Calculated properties

When W2Sc2Si2C (C2/m) is calculated with r2SCAN meta-GGA, the average Sc Bader charge is 1.63 e, the average W Bader charge is 0.24 e, the average Si Bader charge is -0.95 e and the average C Bader charge is -1.85 e.